hydroxylated α-Al2O3(1-102), with 4.1 terminal OH and 4.1 bridging OH per nm², after adsorbing 4.9 HF per nm², removal of one surface atom as H2O(g), 1.22 nm² cell by rev-vdW-DF2//r2SCAN+rVV10 (remark: not checked against measurements; an upper bound; the starting surface has a lower form) -> removal energy (at the easiest site found, with any ligands taken from the surface) 0.70 eV
initially bare TiN(100), after adsorbing 5.6 S per nm², removal of one surface atom as Ti(g), 0.71 nm² cell by RPBE//r2SCAN+rVV10 (remark: not checked against measurements; a rebuilt layer, which a real surface needn't reach; an upper bound) -> removal energy (at the easiest site found, with any ligands taken from the surface) 8.15 eV
Ru(10-10) + 1.1 Cl/nm² (adsorbed on the bare surface), removal of one surface atom as Ru(g), 0.92 nm² cell by r2SCAN+rVV10 (remark: not checked against measurements; an upper bound; its electronic state is in doubt; r2SCAN+rVV10's magnetism here may be an artefact) -> removal energy (at the easiest site found, with any ligands taken from the surface) 7.96 eV
Si0.5Ge0.5(100) p(2×2) buckled-dimer surface with 9.8 Cl atoms nm⁻² adsorbed on the initially clean surface, removal of one surface atom as GeCl4(g), 1.23 nm² cell by rev-vdW-DF2//r2SCAN+rVV10 (remark: not checked against measurements; a rebuilt layer, which a real surface needn't reach; an upper bound; one random arrangement of the alloy) -> removal energy (at the easiest site found, with any ligands taken from the surface) 2.95 eV